Computed values

Ti3Zr3Ge2As in P-62m
functional: HSE06
volume: 18 Å³ per atom